crystal; space group; theory; result
NbMnSi; P4/nmm, no. 129; r²SCAN; "real part of the dielectric function at 633 nm 3.3; optical dielectric constant (imaginary part, 633 nm) 23"
K2PbBr4; Cmmm, no. 65; r²SCAN shifted to the HSE06 gap + spin-orbit coupling; "photon energy at which the direct absorption coefficient reaches 1 μm⁻¹ 3.82 eV; calculated E_onset − Eg 0.26 eV; photon energy at which the direct absorption coefficient reaches 10 μm⁻¹ 3.85 eV; α_dir(589 nm) 0.00 per μm; limiting efficiency of a 0.5-micrometre-thick solar cell based on the direct absorption spectrum 0.2 %"
MnCuAl2; P4/mmm, no. 123; r²SCAN; magnetic moment per atom 0.00 μB/atom
C32H28Cu2N4O12; P-1, no. 2; r²SCAN+rVV10; "mean N Bader volume 11.6 Å^3; mean H Bader volume 5.5 Å^3; mean Cu Bader volume 10.7 Å^3; mean C Bader volume 9.1 Å^3; mean O Bader volume 16.0 Å^3"
TiVS2; Pmma, no. 51; HSE06; calculated smallest valence-to-conduction band separation at the same k-point 0.89 eV
Sr3YSn12; P4/mmm, no. 123; r²SCAN; bulk modulus B 49 GPa
Ni3Zn2P; R-3m; r²SCAN; "abs. cross section per particle volume (small sphere in water, 400–700 nm) 18 μm²/μm³; abs. cross section per particle volume (small sphere in water, 700–1350 nm) 4.3 μm²/μm³"
Li4TaNb3O12; R3, no. 146; r²SCAN shifted to the HSE06 gap; "n⊥c (λ = 589 nm) 2.24; refractive index n in the crystallographic c direction at λ = 589 nm 2.15"
Na2CoTeO6; Cc, no. 9; r²SCAN+U; "principal EFG component Vzz at the Co site -14.2 ×10²¹ V/m²; quadrupole asymmetry parameter for cobalt 0.53; magnitude of the Co quadrupole coupling constant 144 MHz; highest-frequency Co NQR line 29.9 MHz; principal EFG component Vzz at the Te site 5.22 ×10²¹ V/m²; quadrupole asymmetry parameter for tellurium 0.20"
Ti2Ni2AlBi; I-42d; r²SCAN; "minimum titanium–nickel bond distance d_min 2.42 angstrom; minimum nickel–aluminum bond distance d_min 2.48 angstrom; minimum nickel–bismuth bond distance d_min 2.61 angstrom"
Sr3Ir2H12; P-3m1, no. 164; r²SCAN shifted to the HSE06 gap; "photon energy at which the direct absorption coefficient reaches 1 μm⁻¹ 4.89 eV; calculated E_onset − Eg 0.12 eV; photon energy at which the direct absorption coefficient reaches 10 μm⁻¹ 5.41 eV; α_dir(589 nm) 0.00 per μm; limiting efficiency of a 0.5-micrometre-thick solar cell based on the direct absorption spectrum 0.0 %"
Pd4Cu2Ag; R-3m, no. 166; r²SCAN; "unscreened plasma energy of the conduction electrons 6.09 eV; minimum unscreened plasma energy over polarizations 5.03 eV; Q_LSP (−ε′/ε″) at 633 nm 0.49; solar absorptance of an opaque sample 33 %; visible light transmittance of a 10 nm film 26 %; hyperbolic spectral bandwidth Δ(ħω) 0.00 eV"